Computed values

1. sodium hexachlorostannate (Na2SnCl6) [P-31m, #162]: r2SCAN+rVV10 electron effective mass 0.64 mₑ